We ran DFT (LDA) on the Ni2AuSn2Sb2 (10-11) surface (R-3m) (thickness t = 11.0 Å) and found that its E_vac − EF is 4.42 eV.

When the Ag3Te2 (001) surface (P-421m) (thickness t = 5.1 Å) is calculated with MS-B86bl, the E_vac − EF is 4.93 eV.

When the Ti2Ga (001) surface (Cmcm) (thickness t = 6.8 Å) is calculated with r²SCAN+SOC, the E_vac − EF is 4.34 eV.

When the CuAl3 (11-20) surface (R-3m) (thickness t = 5.6 Å) is calculated with DFT (LDA), the E_vac − EF is 4.19 eV.

We ran optB86b-vdW on the MoCu (110) surface (P4/mmm) (thickness t = 9.1 Å) and found that its E_vac − EF is 4.50 eV.

When the SrRhAs (11-20) surface (P63/mmc) (thickness t = 4.2 Å) is calculated with DFT (r2SCAN), the E_vac − EF is 3.34 eV.

We ran DFT (r2SCAN) on the (100) surface of Y2GaSi2 (Immm) (4.0 Å film) and found that its E_vac − EF is 3.37 eV.

We ran DFT (r2SCAN) on the disilicon carbide (100) surface (I-4m2) (thickness t = 9.7 Å) (remark: doubtful: the k-mesh, or the interpolation on it, may be too coarse) and found that its E_vac − EF is 4.62 eV.

When the (11-20) surface of FeCo3 (R-3m) (3.7 Å film) is calculated with PBEsol+SOC, the E_vac − EF is 4.34 eV.

When the (100) surface of Au3Ge2 (P-1) (9.8 Å film) is calculated with BEEF-vdW, the E_vac − EF is 4.75 eV.

We ran DFT-PBEsol on a (100) film of Ni2InSn2 (about 9 Å thick ({100} on the underlying tetragonal axes), with Si for the outermost Sn) and found that its E_vac − EF is 4.67 eV.

We ran DFT-PBEsol on the (100) surface of Hf2Zn2Ga (P4/mbm) (12.8 Å film) and found that its E_vac − EF is 3.77 eV.